Calculated properties

[optB88-vdW//rev-vdW-DF2] chd adsorbed on Ru(0001) precovered with 1.9 chd per nm², 1.59 nm² cell, chd: 1,3-cyclohexadiene (remark: the same calculation in rev-vdW-DF2 missed its lab check on clean surfaces): energy of adsorption (negative = exothermic) = -1.89 eV
[r2SCAN+rVV10//rev-vdW-DF2] N₂H₄(ads) on F-precovered Rh(111) with an F areal density of 11.9 × 10^14 cm⁻², periodic surface cell of 1.01 square nanometres (remark: the same calculation in rev-vdW-DF2 missed its lab check on clean surfaces; the slab's lower magnetic state isn't used): energy of adsorption (negative = exothermic) = -3.52 eV, shift in adsorption energy vs. the clean surface (positive if weaker) = -1.76 eV